Simulation summary

Q: What does rev-vdW-DF2 give for the H-transfer step from adsorbed CH₃NCH₂ to the Cu(111) surface, CH₃NCH₂* → CH₃NCH* + H*?
A: The dTS(C-H), breaking bond is 1.57 angstrom, the magnitude of the imaginary vibrational wavenumber at the saddle point, slab kept rigid is 997 cm-1, the net adsorbate charge at the transition state from Bader analysis is -0.33 e and the zero-point energy correction to the forward activation energy is -0.20 eV.

Q: What does a mean-field microkinetic model on RPBE//rev-vdW-DF2 (worse than guessing on published processes) give for thermal Mo ALD on Mo(321) from cyclopentadienylmolybdenum dicarbonyl nitrosyl followed by HCOOH (doses: 10 Pa for 2 s then 100 Pa for 10 s, with 5 s purges) (remark: this model missed its lab check; every site acts as a step edge in the model; the model has no sink for the precursor's carbon, so any that stays limits growth; saturation is unsure, as dense layers rebuild the surface; no growth of Mo, with solid C favoured; that may be false, as this functional puts deposition too far uphill)?
A: The net Mo GPC at 100 °C is 0.00 atoms/nm², the net Mo GPC at 200 °C is 0.00 atoms/nm² and the net Mo GPC at 300 °C is 0.00 atoms/nm².